{"formula": "AlOs", "sg": "Pm-3m, no. 221", "case": "unsupported nanowire of diameter 1.17 nm with its axis along [100], made, 24 atoms per repeat, as Al12Os12, 300 K, current along the wire", "xc": "RPBE on rescaled r2SCAN geometries", "remark": "not checked against measurements; functionals differ widely on its moments", "ballistic conductance at E − EF = -0.2 eV [G₀]": 14.7, "ballistic conductance at E − EF = -0.1 eV [G₀]": 12.8, "ballistic conductance at E − EF = +0.1 eV [G₀]": 12.1, "ballistic conductance at E − EF = +0.2 eV [G₀]": 11.5}
{"formula": "Al3Ir", "sg": "P63/mmc, no. 194", "case": "unsupported nanowire of diameter 0.98 nm with its axis along [0001], made, 38 atoms per repeat, as Al28Ir10, 300 K, current along the wire", "xc": "RPBE on rescaled r2SCAN geometries", "remark": "not checked against measurements; partly reconstructed from the ideal cut; run without spin, though it may be magnetic", "ballistic conductance at E − EF = -0.2 eV [G₀]": 4.51, "ballistic conductance at E − EF = -0.1 eV [G₀]": 4.51, "ballistic conductance at E − EF = +0.1 eV [G₀]": 4.35, "ballistic conductance at E − EF = +0.2 eV [G₀]": 4.74}
{"formula": "Ni", "sg": "Fm-3m, no. 225", "case": "unsupported nanowire of diameter 0.59 nm with its axis along [100], made, 9 atoms per repeat, 300 K, current along the wire", "xc": "r2SCAN on rescaled PBEsol geometries", "remark": "not checked against measurements", "ballistic conductance at E − EF = -0.2 eV [G₀]": 3.16, "ballistic conductance at E − EF = -0.1 eV [G₀]": 3.88, "ballistic conductance at E − EF = +0.1 eV [G₀]": 5.66, "ballistic conductance at E − EF = +0.2 eV [G₀]": 6.44}
{"formula": "Nb3Al", "sg": "Pm-3n", "case": "free-standing 0.59 nm diameter [100] nanowire, 8 atoms per repeat, as Al2Nb6, 300 K, current along the wire", "xc": "PBEsol on rescaled r2SCAN geometries", "remark": "not checked against measurements; functionals differ widely on its moments", "ballistic conductance at E − EF = -0.2 eV [G₀]": 3.74, "ballistic conductance at E − EF = -0.1 eV [G₀]": 3.69, "ballistic conductance at E − EF = +0.1 eV [G₀]": 4.86, "ballistic conductance at E − EF = +0.2 eV [G₀]": 3.42}
{"formula": "PTa", "sg": "I41md, no. 109", "case": "unsupported nanowire of diameter 1.2 nm with its axis along [100], made, 24 atoms per repeat, as Ta12P12, 300 K, current along the wire", "xc": "RPBE on rescaled r2SCAN geometries", "remark": "not checked against measurements; functionals differ widely on its moments; another spin state competes", "ballistic Landauer conductance [G₀]": 5.14, "ballistic Landauer conductance per cross-sectional area G/A [×10¹⁵ S/m²]": 0.345, "Sharvin conductance per unit area relative to the bulk value": 6.84, "ratio of electrical conductivity to that of the bulk for a common constant relaxation time": 3.31, "relative contribution of the higher-conductance spin channel to the ballistic conductance [%]": 54}
{"formula": "Al3Ti", "sg": "I4/mmm, no. 139", "case": "unsupported nanowire of diameter 1.33 nm with its axis along [110], made, D022 structure, 48 atoms per repeat, as Al36Ti12, 300 K, current along the wire", "xc": "RPBE on rescaled r2SCAN geometries", "remark": "not checked against measurements", "ballistic Landauer conductance [G₀]": 5.36, "ballistic Landauer conductance per cross-sectional area G/A [×10¹⁵ S/m²]": 0.291, "Sharvin conductance per unit area relative to the bulk value": 0.609, "ratio of electrical conductivity to that of the bulk for a common constant relaxation time": 0.185, "majority-spin fraction of the ballistic conductance [%]": 63}
{"formula": "IrSi", "sg": "Pnma, no. 62", "case": "unsupported nanowire of diameter 1.05 nm with its axis along [010], made, 20 atoms per repeat, as Ir10Si10, 300 K, current along the wire", "xc": "PBEsol + non-self-consistent spin-orbit coupling on rescaled r2SCAN geometries", "remark": "not checked against measurements; functionals differ widely on its moments; its moments gain little, and may vanish with more k-points", "ballistic Landauer conductance [G₀]": 4.86, "ballistic Landauer conductance per cross-sectional area G/A [×10¹⁵ S/m²]": 0.435, "Sharvin conductance per unit area relative to the bulk value": 0.640, "ratio of electrical conductivity to that of the bulk for a common constant relaxation time": 0.271}
{"formula": "Ta", "sg": "Im-3m, no. 229", "case": "unsupported nanowire of diameter 1.54 nm with its axis along [110], made, 48 atoms per repeat, 300 K, current along the wire", "xc": "RPBE on rescaled r2SCAN geometries", "remark": "not checked against measurements; functionals differ widely on its moments", "ballistic conductance at E − EF = -0.2 eV [G₀]": 13.2, "ballistic conductance at E − EF = -0.1 eV [G₀]": 11.2, "ballistic conductance at E − EF = +0.1 eV [G₀]": 12.9, "ballistic conductance at E − EF = +0.2 eV [G₀]": 11.7}